Simulation summary

second transition state for Ge–Si bond cleavage in Ge(OH)₂F-SiH₃ (SiGe cluster model) by HF in aqueous solution, 3 further explicit waters, etchant at 1 mol/L, associative path; at this point: Ge-Si breaks and H transfer
functional: ωB97M-V/SMD//B3LYP-D4
Ge–Si(leaving group) Wiberg bond index: 0.39
IAO charge on the central Ge atom: 1.60 e
IAO atomic charge on the departing Si atom: 0.57 e

the first transition state in the aqueous cleavage of the Ge-Si bond of GeF3-SiH3 (a cluster model of SiGe) by HF, 3 further explicit waters, etchant at 1 mol/L, associative path; at this point: Ge-F forms and H transfer
functional: ωB97M-V/SMD//B3LYP-D4
Ge–Si(leaving group) Wiberg bond index: 0.90
IAO charge on the central Ge atom: 1.45 e
IAO atomic charge on the departing Si atom: 0.49 e
Wiberg index of the developing Ge···F bond: 0.16

first activated complex in the rupture of the Ge-Si bond of the SiGe model cluster GeH(SiH₃)F-SiH₃ by the F⁻ anion in aqueous medium, 3 further explicit waters, etchant at 1 mol/L, associative path; at this point: Ge-F forms
functional: ωB97M-V/SMD//B3LYP-D4
Ge–Si(leaving group) Wiberg bond index: 0.97
IAO charge on the central Ge atom: 0.54 e
IAO atomic charge on the departing Si atom: 0.44 e

the intermediate in the aqueous cleavage of the Ge-Si bond of Ge(SiH3)(OH)2-SiH3 (a cluster model of SiGe) by HF with HCl, 3 further explicit waters, etchant at 1 mol/L, its parts already together, associative path; at this point: adduct
functional: ωB97M-V/SMD//B3LYP-D4
Ge–Si(leaving group) Wiberg bond index: 0.94
IAO charge on the central Ge atom: 0.87 e
IAO atomic charge on the departing Si atom: 0.46 e
Wiberg bond order of the new Ge–F bond: 0.49

first transition state in the aqueous oxidation of the Ge-Si bond of GeH(SiH3)F-SiH3 (a cluster model of SiGe) by H2O2, 3 further explicit waters, etchant at 1 mol/L, multistep oxidation; at this point: Si-O forms and 2 H transfers
functional: ωB97M-V/SMD//B3LYP-D4
Ge–Si(leaving group) Wiberg bond index: 0.65
IAO charge on the central Ge atom: 0.34 e
IAO atomic charge on the departing Si atom: 0.72 e

first transition state (TS1) for OH⁻ attack on GeH(SiH₃)(OH)-SiH₃ (a cluster representing SiGe) leading to Ge–Si bond rupture in water, 3 further explicit waters, etchant at 1 mol/L, associative path; at this point: Ge-O forms and H transfer
functional: ωB97M-V/SMD//B3LYP-D4
Ge–Si(leaving group) Wiberg bond index: 0.97
IAO charge on the central Ge atom: 0.48 e
IAO atomic charge on the departing Si atom: 0.41 e
Wiberg index of the developing Ge···O bond: 0.18

second transition state in the aqueous cleavage of the Ge-Si bond of Ge(OSiH3)2(SiH3)-SiH3 (a cluster model of SiGe under its native oxide) by F⁻, 3 further explicit waters, etchant at 1 mol/L, associative path; at this point: Ge-O forms and Ge-Si breaks
functional: ωB97M-V/SMD//B3LYP-D4
Ge–Si(leaving group) Wiberg bond index: 0.20
IAO charge on the central Ge atom: 1.27 e
IAO atomic charge on the departing Si atom: -0.24 e
Wiberg index of the developing Ge···O bond: 0.05

second transition state for Ge–Si bond cleavage in Ge(SiH₃)(OH)₂-SiH₃ (SiGe cluster model) by HF in aqueous solution, 3 further explicit waters, etchant at 1 mol/L, associative path; at this point: Ge-Si breaks
functional: ωB97M-V/SMD//B3LYP-D4
Ge–Si(leaving group) Wiberg bond index: 0.09
IAO charge on the central Ge atom: 1.35 e
IAO atomic charge on the departing Si atom: -0.26 e

intermediate in the aqueous oxidation of the Ge-Si bond of Ge(SiH3)(OH)2-SiH3 (a cluster model of SiGe) by HO2⁻, 6 further explicit waters, etchant at 1 mol/L, multistep oxidation; at this point: with the bond whole
functional: ωB97M-V/SMD//B3LYP-D4
Ge–Si(leaving group) Wiberg bond index: 0.84
IAO charge on the central Ge atom: 0.74 e
IAO atomic charge on the departing Si atom: 0.60 e

first intermediate in the aqueous oxidation of the Ge-Si bond of Ge(SiH3)(OH)2-SiH3 (a cluster model of SiGe) by H2O2 with HF, 3 further explicit waters, etchant at 1 mol/L, its parts already together, multistep oxidation; at this point: adduct
functional: ωB97M-V/SMD//B3LYP-D4
Ge–Si(leaving group) Wiberg bond index: 0.94
IAO charge on the central Ge atom: 0.86 e
IAO atomic charge on the departing Si atom: 0.42 e
Wiberg bond order of the new Ge–F bond: 0.20

the intermediate in the aqueous cleavage of the Ge-Si bond of Ge(SiH3)(OH)2-SiH3 (a cluster model of SiGe) by H3PO4, 3 further explicit waters, etchant at 1 mol/L, direct path with no adduct; at this point: with the bond broken and a new group on the center
functional: ωB97M-V/SMD//B3LYP-D4
Ge–Si(leaving group) Wiberg bond index: 0.06
IAO charge on the central Ge atom: 1.29 e
IAO atomic charge on the departing Si atom: -0.25 e

the first transition state in the aqueous cleavage of the Ge-Si bond of GeH2(SiH3)-SiH3 (a cluster model of SiGe) by F⁻ with NH4⁺, 3 further explicit waters, etchant at 1 mol/L, its parts already together, direct path with no adduct; at this point: Ge-F forms, Ge-O forms and Ge-Si breaks
functional: ωB97M-V/SMD//B3LYP-D4
Ge–Si(leaving group) Wiberg bond index: 0.03
IAO charge on the central Ge atom: 0.68 e
IAO atomic charge on the departing Si atom: -0.28 e